{"formula": "Hf8C3N3S2", "sg": "P-3m1, #164", "case": "neutral C-on-S antisite (C(S)), 48-atom simulation cell, with respect to the elemental phases", "xc": "rev-vdW-DF2", "remark": "doubtful: it includes the strain energy of another functional's geometry", "E_form [eV]": 2.19}
{"formula": "Al9Cu2Pt4", "sg": "P-1, #2", "case": "neutral Al vacancy (V(Al)) (next to 6 Al and 5 Pt), 30-atom simulation cell, with respect to the elemental phases", "xc": "MACE-MPA-0 (machine-learned potential)", "E_form [eV]": 2.13}
{"formula": "GaCo4Fe3", "sg": "P4/mmm, #123", "case": "neutral Ga-on-Fe antisite (Ga(Fe)) (site 3 of 3), 32-atom simulation cell, with respect to the elemental phases", "xc": "PBEsol", "E_form [eV]": -0.47}
{"formula": "TaHf3S2Se6", "sg": "P2/m, #10", "case": "neutral Hf vacancy (V(Hf)) (next to 4 S and 2 Se), 36-atom simulation cell, with respect to the elemental phases", "xc": "LDA", "remark": "doubtful: it includes the strain energy of another functional's geometry", "E_form [eV]": 6.05}
{"formula": "Ca2Ni3ZnSi4", "sg": "P-4m2", "case": "neutral Si vacancy (site 1 of 3), 30-atom cell, from the pure elements", "xc": "r²SCAN", "E_form [eV]": 2.06}
{"formula": "Pb4CdSTe4", "sg": "P-1", "case": "neutral Cd interstitial, 30-atom cell, from the pure elements", "xc": "PBEsol", "remark": "doubtful: it relaxed to a cell whose proportions differ from the given one's by over 8%", "E_form [eV]": 1.65}
{"formula": "NbSr2O4", "sg": "I4/mmm, #139", "case": "neutral Nb vacancy (V(Nb)), 35-atom simulation cell, with respect to the elemental phases", "xc": "PBEsol", "E_form [eV]": 1.19}
{"formula": "AgAu9Mg2", "sg": "P4/mmm, #123", "case": "neutral Ag vacancy (V(Ag)), 48-atom simulation cell, with respect to the elemental phases", "xc": "PBEsol", "E_form [eV]": 0.64}
{"formula": "Pb8SSe3Te4", "sg": "R-3m, #166", "case": "neutral Pb vacancy (V(Pb)) (next to 3 Se and 3 Te), 32-atom simulation cell, with respect to the elemental phases", "xc": "r²SCAN", "E_form [eV]": 2.36}
{"formula": "In6NP3As2", "sg": "Cm, #8", "case": "neutral In vacancy (V(In)) (site 1 of 6), 36-atom simulation cell, with respect to the elemental phases", "xc": "vdW-DF2", "remark": "doubtful: it includes the strain energy of another functional's geometry", "E_form [eV]": 0.58}
{"formula": "Al5CuTi6", "sg": "Cmmm, #65", "case": "neutral Ti-on-Al antisite (Ti(Al)) (site 2 of 3), 36-atom simulation cell, with respect to the elemental phases", "xc": "PBEsol", "E_form [eV]": 1.16}
{"formula": "SnZnKCs", "sg": "Amm2, #38", "case": "neutral Cs-on-K antisite (Cs(K)), 32-atom simulation cell, with respect to the elemental phases", "xc": "LDA", "remark": "doubtful: it includes the strain energy of another functional's geometry", "E_form [eV]": -0.22}
{"formula": "Al3InMg2O8", "sg": "C2/m, #12", "case": "neutral Al vacancy (V(Al)) (4-fold site), 28-atom simulation cell, with respect to the elemental phases", "xc": "MS0", "remark": "doubtful: it includes the strain energy of another functional's geometry", "E_form [eV]": 11.68}
{"formula": "Zn3Cd5Se2Te6", "sg": "R3m, #160", "case": "neutral Cd vacancy (V(Cd)) (site 1 of 5), 48-atom simulation cell, with respect to the elemental phases", "xc": "r2SCAN+D4", "remark": "doubtful: it includes the strain energy of another functional's geometry", "E_form [eV]": 2.43}
{"formula": "Pd6ZnBi", "sg": "P4/mmm", "case": "neutral Bi vacancy, 32-atom cell, from the pure elements", "xc": "PBEsol", "E_form [eV]": 3.07}
{"formula": "Cs4TlBi3", "sg": "Pmm2", "case": "neutral Bi vacancy (site 2 of 3), 32-atom cell, from the pure elements", "xc": "PET-OMat-S (machine-learned potential)", "E_form [eV]": 1.08}
{"formula": "GaAlPSb", "sg": "P-4m2", "case": "neutral Al-on-Ga antisite, 32-atom cell, from the pure elements", "xc": "PBEsol", "E_form [eV]": -0.17}
{"formula": "GaBaGeH", "sg": "P3m1, #156", "case": "neutral H vacancy (V(H)), 36-atom simulation cell, with respect to the elemental phases", "xc": "HSE06", "remark": "doubtful: it includes the strain energy of another functional's geometry", "E_form [eV]": 0.66}
{"formula": "Al3GaInN5", "sg": "Imm2, #44", "case": "neutral Ga-on-In antisite (Ga(In)), 50-atom simulation cell, with respect to the elemental phases", "xc": "r2SCAN+D3(BJ)-ATM", "E_form [eV]": -1.29}
{"formula": "Co5B2Si", "sg": "Fmmm, #69", "case": "neutral B-on-Si antisite (B(Si)), 32-atom simulation cell, with respect to the elemental phases", "xc": "HSE06", "remark": "doubtful: it includes the strain energy of another functional's geometry", "E_form [eV]": 0.91}
{"formula": "VCa5O6", "sg": "C2/m, #12", "case": "neutral O vacancy (Vac(O)) (site 2 of 2), 36-atom simulation cell, with respect to the elemental phases", "xc": "HSE06", "remark": "not the ground state; doubtful: it includes the strain energy of another functional's geometry", "E_form [eV]": 6.62}
{"formula": "NiPdPtCr", "sg": "F222, #22", "case": "neutral Pd-on-Cr antisite (Pd(Cr)), 32-atom simulation cell, with respect to the elemental phases", "xc": "SevenNet-0 (machine-learned potential)", "E_form [eV]": 0.42}
{"formula": "IrSc3O7", "sg": "C2221, #20", "case": "neutral O vacancy (V(O)) (site 4 of 5), 44-atom simulation cell, with respect to the elemental phases", "xc": "r²SCAN", "remark": "not the ground state", "E_form [eV]": 2.14}
{"formula": "RhSrGe3", "sg": "I4mm, #107", "case": "neutral Ge vacancy (V(Ge)) (4-fold site), 25-atom simulation cell, with respect to the elemental phases", "xc": "PBEsol", "E_form [eV]": 1.98}